| Compound | Symmetry | System | Method | Remark | Result |
|---|---|---|---|---|---|
| ZrHfGe<sub>2</sub> | R-3m, #166 | neutral Hf-on-Zr antisite, 28-atom cell | vdW-DF3-opt1 | - | density of states N(E) averaged over approximately E<sub>F</sub> ± 0.4 eV 0.270 states/eV per atom |
| Cu<sub>2</sub>MnTeO<sub>6</sub> | R3, #146 | neutral Mn-on-Cu antisite (6-fold site), 40-atom cell | PBEsol | - | M<sub>tot</sub> per cell 10 Bohr magnetons; largest local magnetic moment (spin contribution) 2.500 Bohr magnetons |
| SnCs<sub>2</sub>BrClI<sub>2</sub> | C2/m, #12 | - | r2SCAN | - | volume 45 Å³/atom |
| Ir<sub>3</sub>Mo | P6<sub>3</sub>/mmc, #194 | Ta atom occupying a Mo lattice site, 1 in 6 | LDA | doubtful: it includes the strain energy of another functional's geometry | substitution energy E<sub>sub</sub> -1.3 eV |
| Cs2SnBrI3 | Immm | (100) surface, 5.8 Å film | PBEsol | - | EA 3.0 eV |
| Sn<sub>3</sub>Ag<sub>4</sub>Se<sub>8</sub> | R-3m, #166 | neutral Se-on-Sn antisite, 30-atom cell | LDA | - | density of states N(E) averaged over approximately E<sub>F</sub> ± 0.4 eV 0.338 states/eV per atom |
| Cu<sub>2</sub>Sb<sub>3</sub> | R-3c, #167 | - | HSE06 | - | calculated VBM–CBM gap 0.0 eV |
| Hf3Ta4NbC8 | P2/m | neutral Ta vacancy (site 1 of 3), 32-atom cell, from the pure elements | PBEsol | - | formation energy 6.3 eV |